Computed values

According to r2SCAN+U+rVV10, TlCo2SbCl8 (C2/m) has a sizes of spin moments (with spin-orbit coupling, Co) of 2.56 μB. At the r2SCAN level, RbAcRhO3 (rubidium actinium rhodium oxide) (No. 12) shows a sizes of spin moments (with spin-orbit coupling, Rh) of 0.56 μB. According to r2SCAN+U+rVV10, FeIrCl6 (P-31c) has a sizes of spin moments (with spin-orbit coupling, Fe) of 4.03 μB. According to r2SCAN+U, Fr3CeF6 (francium cerium fluoride) (No. 12) has a sizes of spin moments (with spin-orbit coupling, Ce) of 0.93 μB and a net spin moment (with spin-orbit coupling) of 0.99 μB per formula unit. According to r2SCAN, Ca2PtInO6 (calcium platinum indium oxide) (No. 14) has a sizes of spin moments (with spin-orbit coupling, Pt) of 0.00 μB and a net spin moment (with spin-orbit coupling) of 0.00 μB per formula unit. According to r2SCAN, Yb2S3 (Pnma) has a sizes of spin moments (with spin-orbit coupling, Yb) of 0.59 μB. At the r2SCAN level, NaCaHgF6 (P42nm) shows a sizes of spin moments (with spin-orbit coupling, Hg) of 0.33 μB. At the r2SCAN+rVV10 level, KAgPuCl5 (potassium silver plutonium chloride) (No. 15) shows a sizes of spin moments (with spin-orbit coupling, Pu) of 4.54 μB and a net spin moment (with spin-orbit coupling) of 4.86 μB per formula unit. At the r2SCAN level, intermetallic WMnPt2 (No. 123) shows a sizes of spin moments (with spin-orbit coupling, Mn) of 4.01 μB. According to r2SCAN, PaHTe (No. 187) has a sizes of spin moments (with spin-orbit coupling, Pa) of 0.98 μB. At the r2SCAN level, intermetallic FePt2 (No. 194) shows a sizes of spin moments (with spin-orbit coupling, Fe) of 3.37 μB, a sizes of spin moments (with spin-orbit coupling, Pt) of 0.39 μB and a net spin moment (with spin-orbit coupling) of 4.07 μB per formula unit. According to r2SCAN+U, HgCoPu2O8 (mercury cobalt plutonium oxide) (No. 65) has a sizes of spin moments (with spin-orbit coupling, Co) of 2.53 μB and a sizes of spin moments (with spin-orbit coupling, Pu) of 1.75 μB. At the r2SCAN+U level, Cs2AgNpI6 (P-3m1) shows a sizes of spin moments (with spin-orbit coupling, Np) of 3.72 μB and a net spin moment (with spin-orbit coupling) of 3.88 μB per formula unit. At the r2SCAN+rVV10 level, CaPuCl6 (calcium plutonium chloride) (No. 148) shows a sizes of spin moments (with spin-orbit coupling, Pu) of 3.67 μB and a net spin moment (with spin-orbit coupling) of 3.84 μB per formula unit. At the r2SCAN+U level, CuMnWO6 (copper manganese tungsten oxide) (No. 102) shows a sizes of spin moments (with spin-orbit coupling, Cu) of 0.73 μB, a sizes of spin moments (with spin-orbit coupling, Mn) of 2.71 μB and a net spin moment (with spin-orbit coupling) of 2.00 μB per formula unit. At the r2SCAN+rVV10 level, K3USn2S6 (potassium uranium tin sulfide) (No. 12) shows a sizes of spin moments (with spin-orbit coupling, U) of 1.12 μB. At the r2SCAN+U level, Ba4MnSn3O12 (barium manganese tin oxide) (No. 229) shows a sizes of spin moments (with spin-orbit coupling, Mn) of 2.73 μB and a net spin moment (with spin-orbit coupling) of 3.00 μB per formula unit. According to r2SCAN, B2 IrTi has a sizes of spin moments (with spin-orbit coupling, Ti) of 0.21 μB, a sizes of spin moments (with spin-orbit coupling, Ir) of 0.44 μB and a net spin moment (with spin-orbit coupling) of 0.68 μB per formula unit. According to r2SCAN+rVV10, Tl2Cu3AsF12 (No. 166) has a sizes of spin moments (with spin-orbit coupling, Cu) of 0.54 μB and a net spin moment (with spin-orbit coupling) of 2.00 μB per formula unit. At the r2SCAN level, PuYO2Te (No. 107) shows a sizes of spin moments (with spin-orbit coupling, Pu) of 4.11 μB and a net spin moment (with spin-orbit coupling) of 4.84 μB per formula unit. At the r2SCAN level, Hf2CoCu (Fm-3m) shows a sizes of spin moments (with spin-orbit coupling, Hf) of 0.23 μB, a sizes of spin moments (with spin-orbit coupling, Co) of 1.49 μB and a net spin moment (with spin-orbit coupling) of 0.46 μB per formula unit. According to r2SCAN, intermetallic Hf4NiIr3 (No. 139) has a sizes of spin moments (with spin-orbit coupling, Ni) of 0.27 μB and a net spin moment (with spin-orbit coupling) of 0.30 μB per formula unit. According to r2SCAN, intermetallic HfCoIrAl (No. 216) has a sizes of spin moments (with spin-orbit coupling, Co) of 1.43 μB. At the r2SCAN level, intermetallic FeRhSn4 (No. 97) shows a sizes of spin moments (with spin-orbit coupling, Fe) of 2.69 μB.